Simulation summary

transition-state theory on r2SCAN+rVV10 run on hydrogenated amorphous silicon, with 10% H (modelled as H12Si108), reaction Si-Si + H2 → Si-H + H-Si of one molecule with one Si-Si bond, at one 2.43 Å bond picked for a low product, with the attacked Si bonded to 4 Si, and the leaving Si to 4 Si at angles of 62°, 91° and 119° to the bond (remark: not checked against measurements; a learned potential made the glass; may be several orders of magnitude too high; the highest of 2 saddles; a higher saddle may lie on the way; no tunnelling or back reaction) finished: log10 of the rate constant in s⁻¹ (once the molecule is beside the bond, 25 °C) = -6.3
DFT (r2SCAN) run on alpha-quartz O2Si in P3_221, rhenium replacing silicon (Re_Si), net spin 4 μB at charge -1 and 3 μB at charge -2, in a metastable form at charge -2 (remark: the spin is unsure; this method missed its lab check) finished: transition level above valence band (-1/-2) = 6.29 eV, transition level below conduction band (-1/-2) = 0.31 eV
a mean-field microkinetic model on optB88-vdW//rev-vdW-DF2 (worse than guessing on published processes) run on thermal atomic layer deposition of molybdenum on the Mo(321) surface using CpMo(CO)2(η³-C3H5) followed by O2 and then H2, doses: 10 Pa for 2 s then 100 Pa for 10 s then 100 Pa for 10 s, with 5 s purges (remark: this model missed its lab check; every site acts as a step edge in the model; the precursor already loosens a ligand as it lands; the model has no sink for the precursor's carbon, so any that stays limits growth; no sign that the precursor is stable; saturation is unsure, as dense layers rebuild the surface) finished: highest temperature of the ALD window (scanned from 50 to 400 °C) = 400 °C
r2SCAN+rVV10 run on bare TiN(100), dicarbonyl(cyclopentadienyl)cobalt adsorbed, 1.16 nm² cell (remark: the adsorbed molecule has a nearly broken bond) finished: shortest distance from the molecule's Co to the surface's N = 1.93 Å, shortest distance from the molecule's C to the surface's Ti = 2.64 Å, elongation of the molecule's most stretched Co-C bond on adsorption = 115 %, net Bader charge of the adsorbed molecule = -1.03 e
r2SCAN-D4//ωB97X-D3(BJ) run on e + POBr → Br + PO+ + 2e (dissociative ionization, gas phase) (remark: not checked against measurements) finished: thermochemical threshold energy at 0 K = 11.84 eV
rev-vdW-DF2 run on the reaction Ti(CH2)Cl3* → TiCl3* + CH2* on Si-terminated C54-TiSi2(111) (remark: this method missed its lab check) finished: activation barrier from the adsorbed reactant = 0.26 eV
r2SCAN+rVV10 run on Al2SiO5 in non-crystalline form, reaction Si-O + HF → Si-F + H-O of one molecule with one Si-O bond, mean over 2 typical bonds (remark: barely checked against measurements; a learned potential made the glass; probably about 0.2 eV too low, to judge by coupled cluster on molecules; the search is unsure in glasses with a metal; the molecule may have easier ways to react; includes the molecule's move from another atom, where it may react more easily) finished: activation barrier (from the molecule's lowest state beside the bond) = 1.36 eV
ωB97M-V//r2SCAN+rVV10 run on ZnO(s) in P63mc, etch reaction ZnO(s) + 2 H(Me2amd)(g) → Zn(Me2amd)2(g) + H2O(g) (Me2amd = N,N'-dimethylacetamidinate) (remark: only r2SCAN+rVV10 has a lab check's verdict) finished: overall reaction energy per atom removed = 1.36 eV